migration of the O atom from a deeper site toward the Al-terminated (100) surface of RuAl, O adlayer at 5.6 at./nm² (4 at./cell), only the most weakly held atom starting below the surface, from its energetically preferred site within a depth of 2.15 Å to its preferred surface site by BEEF-vdW on rescaled rev-vdW-DF2 geometries (remark: not checked against measurements; metastable, as a structure with another adatom moved lies lower; the saddle leads to a state with another adatom moved; not the effective barrier, as the route passes a lower minimum that would trap the atom) → energy of the saddle point relative to the starting site (without zero-point energy) 0.22 eV
dangling bond on a Si atom bonded to three N, with O added, near the interface of Si3N4 on the polar orientations of Al0.25Ga0.75N, a-Si3N4/Al0.25Ga0.75N(000-1) N-face, interface 2, 1.0 Å into the a-Si3N4 by HISS (remark: one site in one model; a metastable level in HSE06; a lower structure may be missing; the passivant also bonds to other atoms; the same calculation in HSE06 missed its lab check) → transition level above valence band of Al0.25Ga0.75N (0/-1) 1.55 eV
α-Al2O3 in R-3c, La on Al's site next to interstitial O, charge 0 by DFT-r2SCAN (remark: such values missed their lab check, which had only other elements) → initial-state Al 2p binding-energy shift from the perfect crystal (one atom 2.6 Å from the defect's centre, the lower in value of 2 sorts there) -0.07 eV, initial-state Al 2p binding-energy shift from the perfect crystal (mean over 2 atoms 2.6 Å from the defect's centre, the higher in value of 2 sorts there) 0.09 eV, initial-state Al 2p binding-energy shift from the perfect crystal (one atom 2.9 Å from the defect's centre) -0.39 eV
exchange reaction SiH2(CH3)2(g) + AlH3(g) → SiH3CH3(g) + AlH2(CH3)(g) by PW6B95-D3(BJ)//ωB97X-D3(BJ) (remark: not checked against measurements) → activation enthalpy at 298 K (from separated reactants, singlet path) 72.2 kJ/mol
reaction HfHCpCl2* → HfHCl2* + (Cp)* on Hf/N-terminated HfN(100) by RPBE//rev-vdW-DF2 (remark: this method puts whole depositions too far uphill) → reaction energy (each species adsorbed separately) 0.86 eV
BN in the cubic F-43m structure with 1.56% of the B atoms replaced by Be (1.3×10²¹ cm⁻³), periodically repeated neutral dopants, lattice constants fixed at the undoped r2SCAN values, no SOC by TASK on r²SCAN geometries (remark: the same calculation in HSE06 missed its lab check) → optical effective mass (undoped host with as many holes in rigid bands) 0.672 m_e, unscreened plasma energy (undoped host with as many holes in rigid bands) 1.65 eV
isolated Ti adatom at the B-type step (triangular microfacet) on Pt(111) by r²SCAN+rVV10 (remark: this method missed its lab check on barriers; the adatom is metastable, as it's lower once it enters or rearranges the surface; the slab's magnetism may be an artefact) → hopping barrier on the upper terrace 0.221 eV, hopping barrier along the step's foot 0.419 eV, barrier for descending the step by a hop, from its upper edge 0.823 eV, Ehrlich-Schwoebel barrier by a hop (descent saddle less terrace saddle) 0.745 eV, barrier for descending the step by exchange, from its upper edge 0.056 eV, Ehrlich-Schwoebel barrier by exchange (descent saddle less terrace saddle) -0.022 eV
reaction Ni(tmeda)* → Ni(CH3N(CH2)CH2CH2N(CH3)CH3)* + H* on Al-terminated NiAl(100), tmeda: tetramethylethylenediamine by rev-vdW-DF2 (remark: the barrier may be too low, as DFT didn't follow the whole path) → C-H distance in the transition state (breaking bond) 1.52 Å, magnitude of the transition state's imaginary frequency (rigid slab) 1375 cm-1, net Bader charge on the adsorbate in the transition state -2.22 e, zero-point correction to the forward barrier -0.23 eV